Computed values

Q: What does r2SCAN+rVV10 give for trigonal In$_{2}$HfF$_{6}$ (space group P$\bar{3}$m1)?
A: The Bader volume averaged over In sites is 30.0 Å^3, the Bader volume averaged over Hf sites is 9.8 Å^3 and the Bader volume averaged over F sites is 17.0 Å^3.

Q: What does r²SCAN give for tetragonal Ce$_{5}$Mg$_{41}$ (space group I4/m)?
A: The number of interstitial electrons per formula unit is 2.95.

Q: What does r²SCAN give for orthorhombic Pr$_{3}$Sn$_{5}$ (space group Cmcm)?
A: The ΔE$_{f}$ is -0.7 eV/atom.

Task: estimate the r2SCAN+rVV10 shifted to the HSE06 gap result for orthorhombic RbLiUTe$_{3}$ (space group Cmcm).
Answer: long-wavelength refractive index 2.51, optical dielectric constant 6.28, refractive index n (λ = 589 nm) 3.29, Δn(λ → ∞) 0.263, Δn(589 nm) 1.302 and direct optical absorption onset E$_{onset}$ at 1 μm⁻¹ 2.01 eV

Q: What does r2SCAN+rVV10 give for monoclinic Cs$_{4}$ZnH$_{6}$ (space group Cm)?
A: The number of electrons in occupied 5p states per Cs atom is 6.0, the mean energy of the filled cesium 5p states measured from the valence band edge is -8.40 eV, the number of electrons in occupied 3d states per Zn atom is 10, the mean energy of the filled zinc 3d states measured from the valence band edge is -5.70 eV, the number of electrons in occupied 1s states per H atom is 1.6 and the mean energy of the filled hydrogen 1s states measured from the valence band edge is -1.41 eV.

Q: What does r²SCAN give for ZrFe5Si3 (space group P4/mmm)?
A: The zz component of the Zr electric-field-gradient tensor in its principal axis system is 0.70 ×10²¹ V/m², the η$_{Q}$(Zr) is 0.00, the absolute value of eQV_zz/h at the zirconium nucleus is 2.98 MHz and the highest nuclear quadrupole resonance frequency of zirconium is 0.894 MHz.

Task: estimate the r2SCAN+rVV10 result for trigonal GaSiTe$_{3}$ (space group P$\bar{3}$1m).
Answer: shear modulus of elasticity 16.4 GPa, Young's modulus (Y) 41.5 GPa, Poisson's coefficient ν 0.27, D$_{calc}$ 5.47 g cm⁻³, bulk modulus 24.2 GPa and universal elastic anisotropy index 3.2

Q: What does r2SCAN+U give for monoclinic Sr$_{3}$YCo$_{2}$O$_{8}$ (space group Pm)?
A: The net magnetization is 0.2 Bohr magnetons per atom.

Task: estimate the r2SCAN+rVV10 result for tetragonal AgCuIn$_{2}$Te$_{4}$ (space group I$\bar{4}$).
Answer: elastic tensor component C$_{11}$ 62.0 GPa, elastic tensor component C$_{12}$ 41.3 GPa, elastic tensor component C$_{13}$ 41.3 GPa, elastic tensor component C$_{33}$ 62.7 GPa, elastic tensor component C$_{44}$ 23.6 GPa and elastic tensor component C$_{66}$ 24.5 GPa

Task: estimate the r²SCAN result for cubic ZrNiIrIn (space group F$\bar{4}$3m).
Answer: ΔE$_{f}$ -0.6 eV/atom

Task: estimate the r²SCAN result for tetragonal MoNiPt$_{2}$ (space group I4/mmm).
Answer: reflectance (λ = 450 nm) 70 %, reflectance (λ = 550 nm) 63 %, reflectance (λ = 633 nm) 61 % and reflectance (λ = 650 nm) 61 %

Task: estimate the r²SCAN result for orthorhombic MnAgAu$_{6}$ (space group Amm2).
Answer: net magnetization 0.0 Bohr magnetons per atom